First-principles data

When RbNa$_{2}$TaSe$_{4}$ [#121] is calculated with r²SCAN+D3(BJ), the formation enthalpy is -1.22 eV atom⁻¹.
When Zn$_{3}$S$_{2}$Se [#36] is calculated with r2SCAN meta-GGA, the formation enthalpy is -0.94 eV atom⁻¹.
When NbRuGe [#187] is calculated with vdW-DF-cx (remark: doubtful: it includes the strain energy of another functional's geometry), the formation enthalpy is -0.39 eV atom⁻¹.
When ScTiN [Pnma] is calculated with DFT (PBEsol), the formation enthalpy is -1.35 eV atom⁻¹.